Simulation summary

| Crystal | Case | Functional | Remark | Result |
|---|---|---|---|---|
| CH$_3$N(ads) → CH$_2$N(ads) + H(ads) on Al-terminated Ni$_2$Al$_3$(10$\bar{1}$1) | - | harmonic transition-state theory on rev-vdW-DF2 | this method missed its lab check on barriers | log10 k$_f$(200 °C) in s⁻¹ 5.5; log10 k$_f$(300 °C) in s⁻¹ 6.8; log10 k$_f$(400 °C) in s⁻¹ 7.7; log10(k$_{rev}$/s⁻¹) at 300 °C, per site at unit coverages 6.1 |
| amorphous ternary oxide containing indium and gallium in a mole ratio of 1 to 5 | In atom (bonded to 5 O; 3.07 Å from the defect) at interstitial H (charge -1; as a hydroxyl; nearest metals Ga at 2.5 Å, In at 2.7 Å, Ga at 2.7 Å, Ga at 2.9 Å and Ga at 2.9 Å) | r2SCAN | such values missed their lab check, which had only other elements; a learned potential made the glass; metals trap two of the electrons, and in HSE06 such forms are almost never as stable as charge +1; the sign means little, as η is near 1 | C_Q(¹¹⁵In) 238 MHz; η$_Q$ 0.90 |
| GeO$_2$ with an amorphous structure | one Ar atom, at one cell's bottleneck, in a ring of 11 Ge and 11 O atoms, centred 1.79 Å from the nearest atom of the undisturbed glass, closest contact Ar to O 2.65 Å, at the transition state | r2SCAN+rVV10 | a learned potential made the glass | Ar Bader charge 0.00 e; Δr$_{max}$ of the host atoms 1.33 Å; ΔE$_{strain}$ of the amorphous host 1.05 eV |
| transition state 3 of the Ge(OH)$_3$-OGe(OH)$_3$ + HF$_2$⁻ reaction in water (Ge–O scission pathway, cluster model of GeO$_2$) | 4 further explicit waters, etchant at 1 mol/L, associative path; at this point: Ge-O breaks | ωB97M-V/SMD//B3LYP-D4 | - | Ge–O(leaving group) Wiberg bond index 0.13; IAO-derived charge of the germanium center 1.81 e; leaving O atom charge (IAO) -0.85 e |